Q: What does DFT-PBEsol give for In₃AlP₂As₂ [Amm2] (uniaxial strain ε = +0.5% along [001])?
A: The strain-induced change in total energy is 0.113 meV per atom and the stress along the uniaxial loading direction (positive for tension) is 0.287 GPa.

Task: estimate the rSCAN result for BeZnS₂ [P4̄m2] (-1.5% biaxial strain parallel to (001)).
Answer: strain-induced change in total energy 3.480 meV per atom and mean in-plane normal stress in the tension-positive convention -2.138 GPa

Q: What does DFT-PBEsol give for SnGe₄C [I4̄m2] (+1.5% biaxial strain parallel to (001))?
A: The strain-induced change in total energy is 2.768 meV per atom and the mean in-plane normal stress in the tension-positive convention is 1.632 GPa.

Q: What does DFT-r2SCAN give for CsTlCu2Br3Cl [P1] (+2.4% biaxial strain in the (001) plane)?
A: The strain-induced change in total energy is 1.746 meV per atom and the mean in-plane normal stress in the tension-positive convention is 0.313 GPa.

Task: estimate the PET-OMat-S (machine-learned potential) result for Th₂N₂Se [P3̄m1] (uniaxial strain ε = +2% along [11̄00]).
Answer: strain-induced change in total energy 3.469 meV per atom and stress along the uniaxial loading direction (positive for tension) 2.767 GPa

Task: estimate the DFT-PBEsol result for rock-salt GaN [Fm3̄m] (uniaxial strain ε = -1% along [001]).
Answer: strain-induced change in total energy 0.771 meV per atom and stress along the uniaxial loading direction (positive for tension) -2.530 GPa

Q: What does MACE-MPA-0 (machine-learned potential) give for MgCd₃Hg₂Te₆ [P3m1] (uniaxial strain ε = +1.2% along [11̄00])?
A: The strain-induced change in total energy is 0.571 meV per atom and the stress along the uniaxial loading direction (positive for tension) is 0.424 GPa.

Task: estimate the MACE-MPA-0 (machine-learned potential) result for cadmoselite (CdSe) (uniaxial strain ε = -2.25% along [112̄0]).
Answer: strain-induced change in total energy 1.779 meV per atom and stress along the uniaxial loading direction (positive for tension) -0.840 GPa

Q: What does SevenNet-l3i5+D3(BJ) (machine-learned potential) give for Cs₂MgH₄ [I4/mmm] (uniaxial [100] strain of +1.6%, laterally clamped)?
A: The strain-induced change in total energy is 0.667 meV per atom and the stress along the uniaxial loading direction (positive for tension) is 0.699 GPa.

Task: estimate the DFT-HSE06 result for K₂CoF₂Br₂ [C2/m] (+2% biaxial strain parallel to (001)) (remark: doubtful: two programs disagree under PBEsol).
Answer: strain-induced change in total energy 2.463 meV per atom

Task: estimate the DFT (LDA) result for Hf₂SnS₃Se₃ [P3m1] (-1.5% biaxial strain parallel to (0001)).
Answer: strain-induced change in total energy 4.848 meV per atom and mean in-plane normal stress in the tension-positive convention -2.337 GPa

Task: estimate the DFT (LDA) result for Al₂BP₂As [P3m1] ((0001) plane strained biaxially by +1%, remaining dimensions unchanged).
Answer: strain-induced change in total energy 2.447 meV per atom and mean in-plane normal stress in the tension-positive convention 2.173 GPa

Task: estimate the PET-OMat-S (machine-learned potential) result for ordered AlP₀.₇₅Sb₀.₂₅ [Amm2] (uniaxial strain ε = -1% along [100]).
Answer: strain-induced change in total energy 0.696 meV per atom and stress along the uniaxial loading direction (positive for tension) -0.971 GPa

Task: estimate the SOGGA result for Ag₂ZnPbS₄ [I4̄] (-1.5% biaxial strain parallel to (001)).
Answer: strain-induced change in total energy 1.713 meV per atom and mean in-plane normal stress in the tension-positive convention -0.766 GPa

Q: What does DFT (LDA) give for BiTeS [C2/m] (uniaxial strain ε = +2.4% along [010])?
A: The strain-induced change in total energy is 2.313 meV per atom and the stress along the uniaxial loading direction (positive for tension) is 1.062 GPa.

Q: What does MACE-MPA-0 (machine-learned potential) give for NbCoGa₂ [P4/mmm] (uniaxial strain ε = -3% along [100])?
A: The strain-induced change in total energy is 4.607 meV per atom and the stress along the uniaxial loading direction (positive for tension) is -3.736 GPa.